Computed values

beta-Ga2O3 (C2/m), Ca on Ga's site, on the Ga site with 6 O neighbours at a mean 2.00 Å, net spin 2 μB at charge +1 and 1 μB at charge 0, in a metastable form at charge 0 by DD-r²SCAN (remark: the carrier changes its orbital on the way; the host also self-traps holes; from an extrapolated curve; such barriers missed their lab check, and real ones can be far lower) => classical hole capture barrier at charge 0 from the configuration coordinate diagram 0.00 eV
W2C (P-31m, No. 162), migration of the Mn interstitial by DFT (r2SCAN) (remark: not checked against measurements; a lower path may be missing) => migration energy in the (001) plane 1.10 eV, Em (3D), upper bound 1.40 eV, highest saddle-point energy along the Mn diffusion path relative to bulk Mn 5.02 eV
fluorite CaF2, Er substituting for Ca (ErCa) by hybrid DFT (HSE06) (remark: the host's gap may be too narrow; this method missed its lab check; 4f levels left out) => (+1/0) level relative to the valence band maximum 8.91 eV, (+1/0) level's depth below the conduction band minimum 0.54 eV
NO adsorbed on Mo(110) precovered with 2.3 acac per nm², 1.75 nm² cell, acac: acetylacetonate by rev-vdW-DF2 (remark: the layer has a lower arrangement that the search missed) => sum of net atomic Bader charges over the adsorbate -1.42 e, work function shift upon adsorption 0.05 eV, ω_max of the adsorbate (harmonic) 720 cm⁻¹
Ir(111)-(2×2) with 0.25 ML of O in fcc sites, C atom (bonded to 3 H and N; C-N 1.38 Å; one of 3 alike) of intact adsorbed Al(NMe2)3, coverage 0.98 × 10¹⁴ cm⁻² by r²SCAN+rVV10 => distance from C to its nearest bonded H neighbour 1.09 Å, longest C–H bond 1.23 Å, vertical position with respect to the top non-H surface atom prior to adsorption 1.7 Å
otherwise clean AlAs(110), reaction H2(g) + Cl* → H* + HCl(g) (exchange with a surface group; the molecule's H atom bonds to the surface group's Cl atom, and the rest of the molecule stays on the surface) at a surface Al atom, a neighbouring As bears H, 1.36 nm² cell by rev-vdW-DF2//r²SCAN+rVV10 (remark: not checked against measurements) => adsorption energy before reaction (negative if bound) -0.10 eV, reaction energy ΔE, separated reactants → separated products 1.52 eV
monoclinic HfO2 (P2_1/c, No. 14), Pd substituting for Hf (PdHf), charge +2, spin 1, about C1 symmetry, nucleus: Hf with 7 O at 2.02 to 2.28 Å, 4.11 Å from the atom with the most spin by PBEsol on HSE06 geometries (remark: hardly checked against measurements for such a metal; the isotropic part lacks core polarization) => Hf-177 isotropic HFCC -7.26 MHz, axial part (A∥ − A_iso)/2 of the ¹⁷⁷Hf hyperfine tensor -0.22 MHz
OH-terminated α-cristobalite SiO2(101) with 4.9 OH nm⁻² as single silanols, reaction Ge-O-H* + GaMe3 → Ge-O-GaMe2* + CH4 (next cycle's ligand exchange; following O-H* + GeCl4 → O-GeCl3* + HCl and then O-GeCl3* + H2O → O-GeCl2(OH)* + HCl and then O-GeCl2(OH)* + H2O → O-GeCl(OH)2* + HCl and then O-GeCl(OH)2* + H2O → O-Ge(OH)3* + HCl; the grafted Ge is bonded to one O of the surface), periodic cell with a 1.63 nm² cross section by transition-state theory on HSE06-D3(BJ)//r²SCAN+rVV10 with a CCSD(T) cluster correction (remark: r2SCAN+rVV10 missed its lab check on barriers) => log10 of the pseudo-first-order rate constant (s⁻¹) for reaction of a free site with the gas at 1 Torr and 100 °C -0.4, log10 of the pseudo-first-order rate constant (s⁻¹) for reaction of a free site with the gas at 1 Torr and 200 °C -0.3, log10 of the pseudo-first-order rate constant (s⁻¹) for reaction of a free site with the gas at 1 Torr and 300 °C -0.2, log10 of the pseudo-first-order rate constant (s⁻¹) for reaction of a free site with the gas at 1 Torr and 400 °C -0.2, log10 of the first-order rate constant in s⁻¹ for barrier crossing from the adsorbed state at 100 °C 1.5, log10 of the first-order rate constant in s⁻¹ for barrier crossing from the adsorbed state at 200 °C 3.9
a-HfO2-coated a-SiO2, Hf atom (bonded to 5 O at 1.95 to 2.42 Å and 1 F at 2.17 Å; bonded to the added F; 0.7 Å into the amorphous HfO2 from the interface) at an O vacancy with added F (charge +1; 1.2 Å into the amorphous HfO2 from the interface) in a stack by hybrid DFT (HSE06) (remark: one small model of the interface; includes a wider rearrangement of the stack) => ground-state IAO charge of Hf 1.66 e
alpha-Al2O3, Hf–vacancy defect pair (HfAl–VO), charge -3, atom: Hf with 5 O at 2.10 to 2.35 Å and 3 Al at 2.51 to 2.56 Å, part of the defect by HSE06 ΔSCF on r²SCAN geometries (remark: such values missed their lab check, which had only other elements; the frozen core may make Hf's shifts 10 to 20% too large) => Hf 4f XPS chemical shift vs. Hf on the Al site (q = +1) -6.30 eV
SiI4(ads) → SiI3(ads) + I(ads) on tetragonal MoSi2(110) (Mo/Si termination) by harmonic transition-state theory on optB88-vdW//rev-vdW-DF2 (remark: the same calculation in rev-vdW-DF2 missed its lab check on barriers; the barrier may be too low, as DFT didn't follow the whole path) => log10 of the forward rate constant in s⁻¹ at 200 °C 9.4, log10 of the forward rate constant in s⁻¹ at 300 °C 10.0, log10 of the forward rate constant in s⁻¹ at 400 °C 10.3, log10 of the reverse rate constant in s⁻¹ at 300 °C, per site at unit coverages 2.6, log10 of the reaction probability per gas-surface collision at 300 °C 0.0
orthorhombic antipolar HfO2 (space group No. 61, Pbca) containing scandium on 6.25% of its cation sites and charge-balancing oxygen vacancies on 1.56% of its O sites, epitaxial constraint: polar phase (001), biaxial strain 0%, orientation of lowest energy for this phase, 1 SQS, Hf30Sc2O63 by HSE06 on r²SCAN+rVV10 geometries (remark: not checked against measurements) => highest occupied electronic level measured from that of the polar Pca2_1 film, with energies lined up at the anions -0.10 eV, conduction band edge relative to that of the polar Pca21 film, with levels aligned at the anions -0.04 eV
amorphous multicomponent oxide with In, Ga and Zn cations in a mole ratio of 1:2:1, O atom (bonded to 1 In, 1 Ga and 2 Zn at 1.93 to 2.07 Å), defect-free, melt-quenched sample 8 by HSE06 on r²SCAN geometries (remark: such values missed their lab check; a learned potential made the glass) => NQCC C_Q for ¹⁷O 2.90 MHz
diamond (C), substitutional Pt atom (PtC), lowest-energy structure taken separately for each charge by hybrid DFT (HSE06) => relaxation volume (charge state +1, electron reservoir at the VBM) 13.6 Å3, relaxation volume for q = +1, EF at the CBM 14.5 Å3, rate of change of the formation energy with equibiaxial tensile strain in (001), charge +1, Fermi level at the top of the valence band -704 meV/%, minimum ∂E_form/∂ε over orientations, uniaxial tension along [110] with lateral relaxation, charge state +1, Fermi level at Ev -393 meV/%, upper limit over orientations of the formation energy vs. tensile strain slope, uniaxial stress along [110], charge +1, Fermi energy at the valence band edge -304 meV/%
amorphous multicomponent oxide with In, Ga and Zn cations in a mole ratio of 2:3:1, In atom (bonded to 6 O; 2.41 Å from the defect) at an O vacancy holding one H (charge -1; as H on metal; the missing O was bonded to 3 In and 1 Ga; nearest metals Ga at 2.0 Å, In at 2.3 Å, In at 2.3 Å, In at 2.4 Å and Ga at 2.8 Å) by LAK on r²SCAN geometries (remark: such values missed their lab check, which had only other elements; a learned potential made the glass; it may ionize in a larger cell; metals trap two of the electrons, and in HSE06 such forms are almost never as stable as charge +1; includes a lasting rearrangement of the glass) => ¹¹⁵In quadrupole coupling C_Q (eQV_zz/h) 258 MHz
the reaction Hf(NH3)Br* → Hf(NH2)Br* + H* on Hf/N-terminated HfN(100) by rev-vdW-DF2 (remark: this method missed its lab check; the barrier may be too low, as DFT didn't follow the whole path) => forward activation barrier from the adsorbed reactant 0.34 eV